SrAg2SeTe (P3m1, trigonal) was studied in r2SCAN-L, where its hole mass (harmonic mean over directions) equals 0.297 m_e.

Within N12, MgCuInTe3 (Cm, monoclinic) is found to have a hole mass (harmonic mean over directions) of 0.227 m_e.

Sn2SeTe (Pmn21, orthorhombic) was studied in rev-vdW-DF2 (remark: doubtful: the gap is so narrow that the bands may be inverted), where its hole mass (harmonic mean over directions) equals 0.202 m_e.

Pb2CdS2Se (Imm2, orthorhombic) ([001], [100] shear strain component = +0.75%) was studied in PBEsol, where its hole mass (harmonic mean over directions) equals 0.211 m_e, its energy relative to the unstrained cell equals 0.155 meV/atom and its shear stress equals 0.269 GPa.